r²SCAN+rVV10 predicts that amorphous Zn75In17Sn8 oxide (remark: a learned potential made the glass) has a Cahill-Pohl minimum thermal conductivity at 300 K of 0.92 W/m·K, a κ_min (Cahill-Pohl, high-T limit) of 1.0 W/m·K, a longitudinal sound velocity vl of 5.06 km s⁻¹ and a vT of 2.45 km s⁻¹. r²SCAN+rVV10 gives amorphous Si54Ge27Al19 oxide (remark: a learned potential made the glass; the cells have voids) a Cahill-Pohl minimum thermal conductivity at 300 K of 0.92 W/m·K, a κ_min (Cahill-Pohl, high-T limit) of 1.0 W/m·K, a longitudinal sound velocity vl of 5.16 km s⁻¹ and a vT of 3.01 km s⁻¹. r²SCAN+rVV10 gives amorphous silicon-carbon-hydrogen (36 at.% Si, 44 at.% C and 20 at.% H, ρ = 2.317 g/cm³) (remark: a learned potential made the glass) a Cahill-Pohl minimum thermal conductivity at 300 K of 1.6 W/m·K, a κ_min (Cahill-Pohl, high-T limit) of 2.3 W/m·K, a longitudinal sound velocity vl of 9.29 km s⁻¹ and a vT of 5.88 km s⁻¹. r²SCAN+rVV10 gives amorphous P13Sb8S79 (remark: a learned potential made the glass; its conductivities tend to be high) a Cahill-Pohl minimum thermal conductivity at 300 K of 0.32 W/m·K, a κ_min (Cahill-Pohl, high-T limit) of 0.32 W/m·K, a longitudinal sound velocity vl of 2.60 km s⁻¹ and a vT of 1.34 km s⁻¹. r²SCAN+rVV10 predicts that a-Si0.45Y0.35B0.2O1.72 (remark: a learned potential made the glass) has a Cahill-Pohl minimum thermal conductivity at 300 K of 1.0 W/m·K, a κ_min (Cahill-Pohl, high-T limit) of 1.2 W/m·K, a longitudinal sound velocity vl of 5.59 km s⁻¹ and a vT of 3.02 km s⁻¹. r²SCAN+rVV10 gives amorphous silicon-carbon-hydrogen (88 at.% Si, 7 at.% C and 5 at.% H, ρ = 2.243 g/cm³) (remark: a learned potential made the glass) a Cahill-Pohl minimum thermal conductivity at 300 K of 1.1 W/m·K, a κ_min (Cahill-Pohl, high-T limit) of 1.3 W/m·K, a longitudinal sound velocity vl of 7.66 km s⁻¹ and a vT of 4.49 km s⁻¹. r²SCAN+rVV10 predicts that amorphous Ti42Al29Hf29 oxide (remark: a learned potential made the glass) has a Cahill-Pohl minimum thermal conductivity at 300 K of 1.1 W/m·K, a κ_min (Cahill-Pohl, high-T limit) of 1.3 W/m·K, a longitudinal sound velocity vl of 5.92 km s⁻¹ and a vT of 3.14 km s⁻¹. r²SCAN+rVV10 predicts that a-Te-S-Si (40 at.% S and 10 at.% Si, balance Te) (remark: a learned potential made the glass; its conductivities tend to be high) has a Cahill-Pohl minimum thermal conductivity at 300 K of 0.26 W/m·K, a κ_min (Cahill-Pohl, high-T limit) of 0.27 W/m·K, a longitudinal sound velocity vl of 2.31 km s⁻¹ and a vT of 1.25 km s⁻¹. r²SCAN+rVV10 gives a-Hf0.77Si0.09Zr0.09Ta0.05O2.02 (remark: a learned potential made the glass) a Cahill-Pohl minimum thermal conductivity at 300 K of 0.94 W/m·K, a κ_min (Cahill-Pohl, high-T limit) of 1.0 W/m·K, a longitudinal sound velocity vl of 4.84 km s⁻¹ and a vT of 2.50 km s⁻¹. r²SCAN+rVV10 gives amorphous Ta94Ga6 oxide (remark: a learned potential made the glass) a Cahill-Pohl minimum thermal conductivity at 300 K of 0.73 W/m·K, a κ_min (Cahill-Pohl, high-T limit) of 0.78 W/m·K, a longitudinal sound velocity vl of 3.91 km s⁻¹ and a vT of 2.18 km s⁻¹. r²SCAN+rVV10 predicts that a-Si0.48Ba0.29Nb0.23O1.82 (remark: a learned potential made the glass) has a Cahill-Pohl minimum thermal conductivity at 300 K of 0.74 W/m·K, a κ_min (Cahill-Pohl, high-T limit) of 0.80 W/m·K, a longitudinal sound velocity vl of 4.30 km s⁻¹ and a vT of 2.34 km s⁻¹. r²SCAN+rVV10 predicts that a-Sn0.57In0.35Zn0.08Ox (remark: a learned potential made the glass) has a Cahill-Pohl minimum thermal conductivity at 300 K of 0.91 W/m·K, a κ_min (Cahill-Pohl, high-T limit) of 1.0 W/m·K, a longitudinal sound velocity vl of 5.05 km s⁻¹ and a vT of 2.51 km s⁻¹.